First-principles data

r2SCAN meta-GGA run on Nb₂TaAu₂ [I4/mmm] finished: ΔE_f = -0.18 eV/atom
SevenNet-l3i5 (machine-learned potential) run on CsMnSb [P4/nmm] finished: ΔE_f = -0.17 eV/atom
HSE06 hybrid DFT run on GeSn6C [Amm2] (remark: doubtful: it includes the strain energy of another functional's geometry) finished: ΔE_f = 0.47 eV/atom
HSE06 hybrid DFT run on YZrSbO6 [P312] (remark: doubtful: it includes the strain energy of another functional's geometry) finished: ΔE_f = -2.83 eV/atom
DFT-LDA run on ZrNi4Au4 [I4/mmm] (remark: doubtful: it includes the strain energy of another functional's geometry) finished: ΔE_f = -0.05 eV/atom
GGA-PBEsol run on CsKLaBiS4 [P2/m] finished: ΔE_f = -1.36 eV/atom
rev-vdW-DF2 run on InGeS₃ [C2/m] finished: ΔE_f = -0.46 eV/atom
PET-OMat-S (machine-learned potential) run on Ta₂Ir [I4/mmm] finished: ΔE_f = -0.36 eV/atom
GGA-PBEsol run on Mn₂OsSi [F-43m] finished: ΔE_f = -0.31 eV/atom
vdW-DF-cx run on VZnHgGa [I4/mmm] (remark: doubtful: it includes the strain energy of another functional's geometry) finished: ΔE_f = -0.16 eV/atom
PET-OMat-S (machine-learned potential) run on Cs₂PdIClBr₂ [Pm] finished: ΔE_f = -1.36 eV/atom
HSE06 hybrid DFT run on BaCaSnO₄ [Cmc2₁] finished: ΔE_f = -2.42 eV/atom
SevenNet-l3i5+D3(BJ) (machine-learned potential) run on C₁₆H₈Se₃ [P2₁2₁2₁] finished: ΔE_f = 0.11 eV/atom
MS-B86bl run on La₂Ni₃MnGe₄ [P-4m2] (remark: doubtful: it includes the strain energy of another functional's geometry) finished: ΔE_f = -0.70 eV/atom
OFR2 run on HfSn₇B₄N₄ [Cm] (remark: doubtful: it includes the strain energy of another functional's geometry) finished: ΔE_f = 0.15 eV/atom
AM05 run on La₂Rh₄FeBi₃ [P-4m2] (remark: not the ground state) finished: ΔE_f = -0.39 eV/atom
r2SCAN meta-GGA run on AgTlMnTe₂ [F222] finished: ΔE_f = -0.41 eV/atom
GGA-PBEsol run on LiCu4In [F-43m] finished: ΔE_f = -0.09 eV/atom
r2SCAN meta-GGA run on copper fluorosilicate [R-3] finished: ΔE_f = -2.76 eV/atom
r2SCAN+D3(BJ) run on 1T-Sc₂CCl₂ [P-3m1] finished: ΔE_f = -1.88 eV/atom
GGA-PBEsol run on Lu6As3Sb2Bi [C2/m] finished: ΔE_f = -1.17 eV/atom
HSE06 hybrid DFT run on Co₂NiCuAl₄ [Amm2] finished: ΔE_f = -0.41 eV/atom
BEEF-vdW run on NiCu₄S₅ [I-4] finished: ΔE_f = -0.25 eV/atom
PET-OMat-S (machine-learned potential) run on Ti₂MnAu₂CoAl₂ [P-4m2] finished: ΔE_f = -0.37 eV/atom